DFT results

1. Ru2Sr3S7 in I4/mmm: MACE-MPA-0 (machine-learned potential) (remark: without LO-TO splitting) maximum zone-center phonon frequency (no LO-TO splitting) 383 cm⁻¹
2. InB2NSb2 in P3m1: DFT-HSE06 (remark: without LO-TO splitting) maximum zone-center phonon frequency (no LO-TO splitting) 869 cm⁻¹